DFT results

H–Si(100)(2×1) with one Si–H bond per dimer atom, band of the rock of CH3 bonded to C (mixed with the C-C stretch of CH3 bonded to C; rock of CH3 bonded to N; the 2nd highest in wavenumber of 4 such; 4 modes per cell) at the reacting site after the step Si-H* + Hf(NEtMe)4 → Si-Hf(NEtMe)3* + HNEtMe, 1.2 nm² surface cell | DFT (PBEsol) (remark: the product may have lower forms) | harmonic wavenumber (intensity-weighted mean) 1046 cm-1
SiO2(101) (α-cristobalite, 4.9 single silanols/nm²), gain peak (mostly the umbrella of CH3 bonded to In) in the infrared difference spectrum (after less before, reacting groups only, field normal to the surface, 20 cm-1 line width) of the step O-H* + InMe3 → O-InMe2* + CH4, 1.6 nm² surface cell | r2SCAN+rVV10 (remark: such values missed their lab check in r2SCAN+rVV10; the product may have lower forms) | harmonic wavenumber 1190 cm-1